| Crystal | Case | Method | Remark | Result |
|---|---|---|---|---|
| hydroxylated α-Al2O3(0001), with 15.3 bridging OH per nm² | Cl atom (in Cl2Zr; bonded to Zr; accepting an H bond from O) of the adsorbed product of the step O-H* + O-ZrCl3* → (O)2ZrCl2* + HCl (earlier: ZrCl4 binds at O-H and loses Cl as HCl), coverage 0.73 per nm² | r2SCAN+rVV10 | the product may have lower forms | chlorine–zirconium bond length 2.54 angstrom; H···acceptor distance of the hydrogen bond accepted from O 2.32 angstrom; Δz above the uppermost heavy atom of the adsorbate-free surface 2.7 angstrom |
| bare (010) surface of NiSi (space group Pnma, b < a and b < c) | Cl atom (bonded to Zr) of intact adsorbed ZrCl4, θ = 0.89 nm⁻² | r2SCAN+rVV10 | the thin slab distorts; the surface is metastable, as it has a lower form; a bond of the surface opens | chlorine–zirconium bond length 2.40 angstrom; Δz above the uppermost heavy atom of the adsorbate-free surface 2.5 angstrom |
| hydroxylated monoclinic ZrO2(-111), with 4.5 bridging OH per nm² | Cl atom (bonded to Zr of the surface; accepting an H bond from O; one of 2 alike) of reacted SiH2Cl2 (split into SiH2 (on O) and 2 × Cl (on Zr)), coverage 0.75 per nm² | r2SCAN+rVV10 | other products may be lower | bond length between adsorbate Cl and surface Zr 2.52 angstrom; H···acceptor distance of the hydrogen bond accepted from O 2.36 angstrom; Δz above the uppermost heavy atom of the adsorbate-free surface 1.0 angstrom |
| silanol-terminated SiO2 (α-cristobalite, (101) face) with 4.9 single ≡Si–OH sites per nm² | Cl atom (in Cl3Zr; bonded to Zr; accepting an H bond from O; one of 3 alike) of the adsorbed product of the step O-SiMe3* + ZrCl4 → O-ZrCl3* + SiMe3Cl (earlier: SiMe3(NMe2) binds at O-H and loses NMe2 as HNMe2), θ = 0.61 nm⁻² | r2SCAN+rVV10 | the product may have lower forms | chlorine–zirconium bond length 2.41 angstrom; H···acceptor distance of the hydrogen bond accepted from O 2.25 angstrom; Δz above the uppermost heavy atom of the adsorbate-free surface 1.5 angstrom |